compound  case  method  remark  stable charge with the Fermi level at the VBM of orthorhombic HfO2 [e]  stable charge with the Fermi level at the CBM of orthorhombic HfO2 [e]
an O vacancy near the interface of orthorhombic HfO2(100) on amorphous SiO2  1.9 Å into the amorphous SiO2 from interface 1, at a site bonded to 2 Si  r2SCAN  one site in one model; shallow levels aren't counted; the defect moves or rebonds away from this site  2  0.00